Calculated properties

Q: What does HSEsol give for the (110) Rh$_2$Cu$_5$ surface (C2/c, monoclinic) (t$_{film}$ = 8.3 Å)?
A: The work function is 4.78 eV.

Task: estimate the DFT-r2SCAN result for the (11-20) B$_4$PAsSb$_2$ surface (R3m, rhombohedral) (t$_{film}$ = 5.2 Å).
Answer: mean distance to the nearest neighbour 2.023 Å, distance between the film's outermost nuclei 4.265 Å and shortest distance between two atoms 1.810 Å

Q: What does DFT-r2SCAN give for Bi substituting for Ru in Sr3Ru2O7 (Ccce) (1 in 8)?
A: The lattice constant a is 5.594 Å, the lattice constant b is 20.75 Å, the lattice constant c is 5.567 Å, the mean distance from the doped site to its 6 nearest neighbours is 2.131 Å and the change in volume per atom is 2.657 %.

Q: What does DFT-r2SCAN give for the (100) CuFeSb surface (P4/nmm, tetragonal) (t$_{film}$ = 7.7 Å)?
A: The density of states within about 0.2 eV of the Fermi level is 0.528 states/eV per atom, the spin polarisation near the Fermi level is -23.43 % and the largest spin moment on one atom is 3.025 μB.

Q: What does DFT-PBEsol give for the (010) CrNiP surface (Pnma, orthorhombic) (t$_{film}$ = 7.0 Å) (remark: not the ground state)?
A: The net moment is 0.81 μB per atom.

Task: estimate the r²SCAN+rVV10 result for neutral O$_\text{i}$ in HfNiZn$_{11}$ (P-1, triclinic) (calculated in a cell of 26 atoms).
Answer: density of states within about 0.4 eV of the Fermi level 0.279 states/eV per atom

Task: estimate the DFT-PBEsol result for orthorhombic AgCNS.
Answer: energy of formation 0.25 eV per atom
Measurements on AgCNS (thiocyanate, C2/c) find a formation enthalpy of 21 kcal/mol (298 K).

Task: estimate the GAM result for Be3CuS4 (P-43m).
Answer: volume 15.8 Å³ per atom

Q: What does DFT-r2SCAN give for UPS (P4/nmm, tetragonal)?
A: The density of states within about 0.4 eV of the Fermi level is 0.895 states/eV per atom, the spin polarisation near the Fermi level is 73.74 % and the largest spin moment on one atom is 2.206 μB.
In the lab, it shows an ordered moment of 1.6 μB (ZrSiS type, for U).

Task: estimate the DFT-PBEsol result for Y$_4$InSnC$_2$ (P-6m2, hexagonal).
Answer: elastic constant C33 146.9 GPa, elastic constant C44 37.18 GPa, Poisson's ratio (Hill average) 0.267, longitudinal speed of sound in a polycrystal 4.814 km/s, transverse speed of sound in a polycrystal 2.713 km/s and elastic Debye temperature 320.5 K

Q: What does DFT-HSE06 give for neutral Hg$_\text{i}$ in ordered HgS$_{0.75}$Se$_{0.25}$ (P3m1, trigonal) (calculated in a cell of 48 atoms)?
A: The calculated gap between filled and empty levels is 0.100 eV.

Task: estimate the r²SCAN+rVV10 result for the (110) Ca$_5$RhPd$_4$ surface (P4/mmm, tetragonal) (t$_{film}$ = 9.9 Å).
Answer: work function 3.12 eV

Q: What does vdW-DF-cx give for the (001) ordered Si$_{0.5}$Ge$_{0.5}$ surface (Pmma, orthorhombic) (slab thickness 16.6 Å, H-passivated)?
A: The ionization potential is 4.54 eV.

Task: estimate the rVV10 result for Ge$_\text{Sn}$ in SnTe (tin telluride) (Pnma, orthorhombic) (on 1 of 16 sublattice sites).
Answer: substitution energy 0.45 eV

Task: estimate the PET-OMAD-S (machine-learned potential) result for the (001) Au$_3$Ag$_4$Sn$_2$ surface (C2/m, monoclinic) (t$_{film}$ = 16.7 Å).
Answer: surface energy 1.07 J/m²

Task: estimate the rSCAN result for SiN$_2$ (Pa-3, cubic).
Answer: calculated band gap 5.87 eV